| compound | symmetry | functional | result |
|---|---|---|---|
| Y2CuGa | P21/m | r2SCAN | quadrupole coupling size (Ga) 12.1 MHz; highest NQR line (Ga) 6.69 MHz |
| trigonal La1 Ni2 Sc1 Sn2 | P-3m1 | r2SCAN | quadrupole coupling size (Sc) 7.96 MHz; highest NQR line (Sc) 1.70 MHz; field gradient Vzz (Ni) 2.57 ×10²¹ V/m²; field gradient's asymmetry (Ni) 0.00; quadrupole coupling size (Ni) 10.1 MHz; highest NQR line (Ni) 5.03 MHz |
| monoclinic Ba2 S6 Sc1 Ta1 | P2₁/c | r2SCAN | quadrupole coupling size (Sc) 0.930 MHz; highest NQR line (Sc) 0.188 MHz; field gradient Vzz (Ta) 1.26 ×10²¹ V/m²; field gradient's asymmetry (Ta) 0.54; quadrupole coupling size (Ta) 96.7 MHz; highest NQR line (Ta) 20.1 MHz |
| monoclinic Cl7 Cs1 Ti2 | P2₁/m | r²SCAN+U+rVV10 | quadrupole coupling size (Ti) 36.3 MHz; highest NQR line (Ti) 7.77 MHz |
| orthorhombic ordered Zr₀.₅Ti₀.₅Si | Pmn2₁ | r2SCAN | quadrupole coupling size (Ti) 7.41 MHz; highest NQR line (Ti) 1.58 MHz |
| monoclinic C₉H₁₁MnN₉O₂ | C2/c | r²SCAN+rVV10 | quadrupole coupling size (O) 12.3 MHz; highest NQR line (O) 3.41 MHz |
| orthorhombic Cr2 Rh3 Zn1 | Pmmm | r2SCAN | quadrupole coupling size (Zn) 3.22 MHz; highest NQR line (Zn) 0.879 MHz |
| C12H36Cl2P4W | I-42m | r²SCAN+rVV10 | quadrupole coupling size (Cl) 21.6 MHz; highest NQR line (Cl) 10.8 MHz |